DFT results

With HSE06, we obtain for RhSbO₄ (No. 65) a calculated band-gap energy of 1.03 eV.

Calculations on rubidium hydroselenide (No. 129) with HSE06 yield a calculated band-gap energy of 3.22 eV.